WNi3 (space group Pm-3n, cubic) | GGA-PBEsol | density of states within about 0.2 eV of the Fermi level: 0.239 states/eV per atom | shear modulus (Hill average): 55.76 GPa | Young's modulus (Hill average): 156.5 GPa | elastic constant C11: 502.7 GPa | elastic constant C12: 154.0 GPa | elastic constant C44: 19.42 GPa
Al4Co5 (space group I4/mmm, tetragonal) | GAM | calculated band gap: 0.0 eV
C14H12O8S4 (space group P-1), +1% uniaxial strain along [001], other dimensions held | rVV10 | hole mass (harmonic mean over directions): 2.136 m_e | energy relative to the unstrained cell: 0.102 meV/atom | uniaxial stress, positive in tension: 0.291 GPa
FrK2AgAu2P2 (space group C2/m, monoclinic) | r²SCAN | formation energy: -0.5 eV/atom
Co2Ni2AgAl5 (space group P2/m, monoclinic) | r²SCAN | lattice constant a: 6.528 Å | lattice constant b: 2.810 Å | lattice constant c: 6.750 Å | density: 6.415 g/cm³ | mean distance to the nearest neighbour: 2.476 Å | β of the conventional cell: 92.20 °
IrCu2Al4 (space group Cmmm, orthorhombic), at 6 GPa | r²SCAN | volume: 14 Å³/atom
Co2InAg3Cu4 (space group Amm2, orthorhombic) | WC (remark: doubtful: it includes the strain energy of another functional's geometry) | formation energy: 0.2 eV/atom
Y4RuNi3 (space group I4/mmm), -0.75% biaxial strain in the (001) plane | GGA-PBEsol | volume: 18 Å³/atom
Sn2SiSe3S (space group Cm, monoclinic), Cm order with 33% unlike pairs | HSE | calculated band gap: 1.0 eV
γ′-TaCo3, +1.5% uniaxial strain along [111] | PET-OMAD-S (machine-learned potential) | energy relative to the unstrained cell: 3.822 meV/atom | uniaxial stress, positive in tension: 6.974 GPa
Al7N2P3As2 (space group R3m, rhombohedral) | GGA-PBEsol | volume: 18 Å³/atom
Al2V3Mo2 (space group R-3m, rhombohedral) | vdW-DF2 | density of states within about 0.2 eV of the Fermi level: 0.769 states/eV per atom
Ti6NiPt (space group Pm-3) | DFT-LDA | volume: 14 Å³/atom
Mg3HgZn3O7 (space group R3m, rhombohedral) | MS1 (remark: doubtful: it includes the strain energy of another functional's geometry) | formation energy: -1.8 eV/atom
Ti3Si4C7 (space group R3m, rhombohedral), at 1.5 GPa | HSE | calculated smallest direct gap: 1.972 eV | median energy of the optical transitions: 5.022 eV
V2Al (space group I4/mcm) | DFT-LDA | magnetic moment: 0.0 μB/atom